| Crystal | Case | Theory | Remark | avg. ⁶⁷Zn QCC magnitude (C_Q, all sites) [MHz] | Mean absolute ⁶⁷Zn quadrupolar coupling constant C_Q over the 9 sites coordinated by 4 O atoms [MHz] | Mean absolute ⁶⁷Zn quadrupolar coupling constant C_Q over the 3 sites coordinated by 5 O atoms [MHz] |
|---|---|---|---|---|---|---|
| amorphous indium gallium zinc oxide with an atomic ratio of In:Ga:Zn = 3:1:1 | 14 Zn atoms, no defects, quench #8 | DFT-r2SCAN | such values missed their lab check; a learned potential made the glass | 22.3 | 22.7 | 14.0 |